Tl2Sr3Pb2F12 (C2/m), element: F, temperature: 800, vacancies: 0 by PET-MAD corrected by r²SCAN, by classical dynamics (remark: the mean slope of a curved Arrhenius plot) → activation energy of fluorine self-diffusion in the defect-free crystal from molecular dynamics with a DFT-corrected interatomic potential 0.60 eV
TlCdZrF7 (#63) by PET-MAD corrected by r²SCAN, by classical dynamics → activation energy of fluorine self-diffusion in the defect-free crystal from molecular dynamics with a DFT-corrected interatomic potential 0.54 eV
SrPbSnF6 (#129) by PET-MAD corrected by r²SCAN+rVV10, by classical dynamics → activation energy of fluorine self-diffusion in the defect-free crystal from molecular dynamics with a DFT-corrected interatomic potential 0.42 eV, log D_tr (or upper bound) for F in the ideal lattice from DFT-corrected MLIP MD at T = 800 K -5.33 cm²/s, logarithm of the fluorine ion conductivity (or its upper limit) in the pristine crystal at 800 K -0.07 log₁₀ of S/cm